Simulation summary

When cubic VCrRuGa [F-43m, no. 216] is calculated with OFR2 (remark: doubtful: it includes the strain energy of another functional's geometry), the formation energy is -0.3 eV/atom. When a (11-20) slab of trigonal Cr2SbTe6 [P-31m, no. 162] (3.5 Å film) is calculated with PBEsol (remark: not the ground state; doubtful), the spin polarisation near the Fermi level is 55.80 %. When Eu_{Sr} in trigonal SrCaAu2Sn2 [P-3m1, no. 164] (1 in 6) is calculated with vdW-DF2, the density of states within about 0.4 eV of the Fermi level is 0.561 states/eV per atom, the spin polarisation near the Fermi level is 30.00 %, the net spin moment of the cell is 6.88 μB and the largest spin moment on one atom is 6.560 μB. We ran HSE06 on P substituting for Se (next to 2 Ag, 3 Ca and 1 Y) in Ca2YAgSe4 [P2/m] (1 in 16) and found that its calculated widest gap near the Fermi level is 0.906 eV, its calculated gap between filled and empty levels is 0.124 eV, its net spin moment of the cell is 1 μB and its largest spin moment on one atom is 0.314 μB. We ran r2SCAN on rhombohedral VZn3Ga3 [R-3m, no. 166] and found that its lattice constant a is 5.280 Å, its lattice constant c is 13.52 Å, its density is 6.963 g/cm³, its mean distance to the nearest neighbour is 2.640 Å and its mean distance from Zn to its 10 nearest neighbours is 2.688 Å. We ran optPBE-vdW on a (001) slab of orthorhombic Ti2AlO5 [Cmcm, no. 63] (14.5 Å film) (remark: doubtful: it includes the strain energy of another functional's geometry) and found that its surface energy is 1.6 J/m2. We ran r²SCAN-L on Na_{Y} in thortveitite-type Y2Si2O7 (1 in 6) (remark: doubtful: it includes the strain energy of another functional's geometry) and found that its substitution energy is 9.3 eV. When neutral V_{Fe} in tetragonal Sr3Fe2O4Cl2 [I4/mmm, no. 139] (33-atom cell, from the pure elements) is calculated with r2SCAN, the formation energy is -0.1 eV. We ran LAK on a (100) slab of monoclinic K2AgAuS2 [C2/m, no. 12] (12.1 Å film) and found that its electron affinity is 2.0 eV. When tetragonal Fe8Sn [I4/mmm, no. 139] is calculated with PET-OMat-S (machine-learned potential), the volume is 12 Å³/atom. We ran PBEsol on a (100) slab of tetragonal Mg2LaPd2 [I4/mmm, no. 139] (10.3 Å film) (remark: doubtful) and found that its density of states within about 0.2 eV of the Fermi level is 0.463 states/eV per atom. When the (010) surface of In3Se2S2 [C2/m] (9.6 Å film) is calculated with r2SCAN, the calculated band gap is 0.0 eV. We ran r2SCAN on orthorhombic Al3Ga2P5 [Imm2, no. 44] and found that its volume is 20 Å³/atom. We ran r2SCAN on a (11-20) film of RbNaTlBi (about 11 Å thick (on the ordered crystal's own axes), with Li for the outermost Na) and found that its electron affinity is 2.2 eV. When a (110) slab of orthorhombic CaY2Au2CuIn3 [Amm2, no. 38] (5.4 Å film) is calculated with r2SCAN, the surface energy is 1.2 J/m2. We ran PBEsol on a (10-10) slab of hexagonal La3Rh2NiSn3 [P-62m, no. 189] (12.9 Å film) and found that its work function is 2.7 eV.